Calculated properties

According to r2SCAN, Cu₈Mg₄Ge₄Te₁₅S(310) surface in Cm, No. 8 (remark: may be polar) has a surface formation energy of 0.42 J/m^2.
At the r²SCAN+rVV10 level, Hf₂MoO₆(011) surface in P2₁/c, No. 14 shows a surface formation energy of 1.49 J/m^2.
According to r²SCAN+rVV10, Sc₆ZnTe₂(101) surface in Pnma, No. 62 has a surface formation energy of 1.15 J/m^2.
At the r²SCAN+rVV10 level, RuIn₃Al₈Sb₁₂(011̄) surface in P1, No. 1 (remark: may be polar) shows a surface formation energy of 0.77 J/m^2.
At the r²SCAN+rVV10 level, YAlSi(105) surface in I4₁md, No. 109 shows a surface formation energy of 1.31 J/m^2.
At the r2SCAN level, the (11-1) surface of Rh4Al13 in C2/m shows a surface formation energy of 1.27 J/m^2.
At the r2SCAN level, the (10-2) surface of LaAg3Au in P21/m shows a surface formation energy of 0.88 J/m^2.
At the r2SCAN level, Mg₃SbN(310) surface in Pm3̄m, No. 221 shows a surface formation energy of 1.09 J/m^2.
According to r2SCAN, the (010) surface of wolframite-type MgWO4 in P2/c has a surface formation energy of 0.66 J/m^2.
According to r2SCAN, the (111) surface of Eu2H5 in I41/amd has a surface formation energy of 0.70 J/m^2.
According to r²SCAN+rVV10, Q-phase sodium niobate(011) surface has a surface formation energy of 1.05 J/m^2.
At the LDA level, the (010) surface of Ca2InPN4 in Pmn21 shows a surface formation energy of 1.14 J/m^2.
According to PBEsol, CrTi₂O₆(101̄0) surface in P3̄1m, No. 162 has a surface formation energy of 0.79 J/m^2.
At the PBEsol level, the (11-20) surface of Nb5Si3B in P63/mcm shows a surface formation energy of 2.66 J/m^2.
According to r2SCAN, MnNb₃₁N₃₂(100) surface in Pm3̄m, No. 221 (no spin) has a surface formation energy of 1.08 J/m^2.
At the r2SCAN level, the (11-1) surface of PdAl3 in P21/m shows a surface formation energy of 1.07 J/m^2.